crystal & space group & case & functional & remark & result \\
\hline
clean Si(001)-(2×1) surface & - & reaction BH3(g) → BH2* + H* (dissociative adsorption; BH2 goes to the Ge atom and H to the Si atom) at neighbouring atoms of two dimers in one row (bare Si and bare Ge), in-plane supercell area 2.36 nm² & HSE06-D3(BJ)//r²SCAN+rVV10 & r2SCAN+rVV10 missed its lab check on barriers; a higher saddle may lie on the way; the saddle covers only a later part of the step; the saddle covers only part of the step & activation energy of the reverse reaction 0.34 eV \\
bare (0001) β-Si₃N₄ & - & C atom (bonded to H and 2 C, and to Si of the surface) of intact adsorbed RuCp2, coverage 0.67 × 10¹⁴ cm⁻² & r²SCAN ΔSCF on r²SCAN+rVV10 geometries & its lab check passed, but had no case like this; the surface is metastable, as it has a lower form; partly dissociated, with a bond stretched by over 18% & C 1s core-level binding energy (CLBE, from the surface's pre-adsorption vacuum level, aligned to one measured peak) 289.58 eV \\
H_i in a-In-W-Zn-O (In:W:Zn = 3:1:2) & - & 155-atom cell, configuration 5 & HISS & a learned potential made the glass; not checked against measurements & E_CBM − ε(+1/-1) for the lowest-energy site at each q (hydride only at q = -1) 0.09 eV; +1/-1 transition level depth below the conduction band edge, from the global-minimum site of each charge state 0.89 eV \\
aqueous-phase process [GeCl(H₂O)₂]⁺ + H₂O → [GeCl(OH)(H₂O)₂] + H⁺ & - & - & LC-ωPBE-D3(BJ)/SMD//B3LYP-D4 with no outer waters and a literature proton hydration energy & the same calculation in ωB97M-V/SMD missed its lab check; the method's mean absolute error on like measurements is 4.1 log units & pKa value at 25 °C -1.4 \\
an adlayer of atomic N on Si/Ti-terminated Ti5Si3(0001) & - & 1.44 nm² cell & r²SCAN+rVV10//rev-vdW-DF2 & not checked against measurements; run without spin, with rev-vdW-DF2's change with spin added & average formation energy per adsorbate with respect to N₂ gas, 2.1 adsorbates/nm² -4.50 eV; average formation energy per adsorbate with respect to N₂ gas, 4.2 adsorbates/nm² -3.17 eV \\
2H-MoSe2 & P63/mmc & vanadium (V, which isn't a vacancy) on Mo's site, with the pure elements as reservoirs & rev-vdW-DF2 with HSE06 band edges & not checked against measurements & ΔH_f (E_F = E_VBM + E_g/2) -0.31 eV; favored charge state for the Fermi level at the gap center -1 e \\
nitrogen on the oxygen site near the interface of a-Al₂O₃ on a-In₃GaZn₂O₈ & - & 0.1 Å into the amorphous In3GaZn2O8 from interface 1, at a site bonded to 1 Al + 1 Ga + 1 In, Fermi level at the VBM of amorphous In3GaZn2O8, against N2 molecules and O2 molecules & r2SCAN & one site in one model; includes a wider rearrangement of the stack; not converged with the cell's size; its depth differs with its charge; not checked against measurements & formation energy of the defect with charge q = +5 -0.02 eV \\
gas-phase ligand-exchange reaction MoH₂Cl₂ + AlH₃ → MoH₃Cl + AlH₂Cl & - & - & ωB97X-D3(BJ) & - & first reactant's reacting Mo–Cl bond length 2.23 Å; Mayer bond order in reactant 1 of the Mo–Cl bond involved in the reaction 1.09; atomic charge of Mo in the first reactant from Hirshfeld population analysis 0.56 e; Al–H interatomic distance for the bond undergoing reaction in the second reactant 1.59 Å; Al–H Mayer bond order in the second reactant (reacting bond) 0.95; Hirshfeld atomic charge q(Al) in the second reactant 0.49 e \\